{"formula": "orthorhombic Al6Cr6Mn", "sg": "#71", "case": "on the lattice of MnCr6Ga6", "xc": "PBEsol+DMFT", "calculated band gap [eV]": 0.00}
{"formula": "Ca2Ta2O7", "sg": "Fd-3m", "case": "+1.6% uniaxial strain along [111], other dimensions held", "xc": "hybrid DFT (HSE06)", "calculated band gap [eV]": 3.74}
{"formula": "tetragonal SnPt2Pu2", "sg": "#127", "xc": "r2SCAN-L", "calculated band gap [eV]": 0.00}
{"formula": "hexagonal GaZnAg6", "sg": "#187", "case": "at 6 GPa", "xc": "DFT (PBEsol)", "calculated band gap [eV]": 0.00}
{"formula": "orthorhombic ZrSrSe3", "sg": "#62", "xc": "DFT (PBEsol)", "calculated band gap [eV]": 0.21}
{"formula": "monoclinic CaAs4", "sg": "#14", "xc": "DFT (PBEsol)", "calculated band gap [eV]": 0.38}
{"formula": "orthorhombic CH4N2Se", "sg": "#26", "case": "+5.4% shear strain between [100] and [001]", "xc": "r2SCAN+D3(BJ)", "calculated band gap [eV]": 3.22}
{"formula": "tetragonal NiCoRu4Ta2", "sg": "#123", "case": "-3% uniaxial strain along [001]", "xc": "HSEsol", "calculated band gap [eV]": 0.00}
{"formula": "CaAsS3", "sg": "R-3", "case": "on the lattice of CaPS3", "xc": "DFT (LDA)", "calculated band gap [eV]": 1.89}
{"formula": "rhombohedral PNi2GaO6", "sg": "#146", "xc": "DFT (r2SCAN)", "calculated band gap [eV]": 2.31}
{"formula": "monoclinic Zn4S2SeTe", "sg": "#6", "xc": "evGW0@r2SCAN", "calculated band gap [eV]": 2.06}
{"formula": "orthorhombic Al4CuNiCo2", "sg": "#25", "xc": "HISS", "calculated band gap [eV]": 0.00}
{"formula": "triclinic PbSnCd2PAs3", "sg": "#1", "case": "+3% biaxial strain in the (001) plane", "xc": "DFT (LDA)", "calculated band gap [eV]": 0.00}
{"formula": "tetragonal WGeO4", "sg": "#123", "case": "at 3 GPa", "xc": "DFT (r2SCAN)", "calculated band gap [eV]": 0.00}
{"formula": "triclinic C14H4S12", "sg": "#2", "xc": "HSE06+D3(BJ)", "calculated band gap [eV]": 2.01}
{"formula": "tetragonal In6ScY", "sg": "#123", "xc": "hybrid DFT (HSE06)", "calculated band gap [eV]": 0.00}